DFT results

ωB97X-D3(BJ) run on gas-phase reaction Mo(CO)5 + Si(OH)(OSiH3)3 → MoH(OSi(OSiH3)3)(CO)5, second reactant: a molecular model of a lone silanol; surface modeled: silica (remark: the path may end in a higher isomer of the product) finished: H···O distance for the cleaved bond in the product = 3.66 Å, Mayer's bond order for the ruptured hydrogen-oxygen bond in the reaction product = 0.00, Mayer's bond order for the new molybdenum-hydrogen bond in the reaction product = 0.69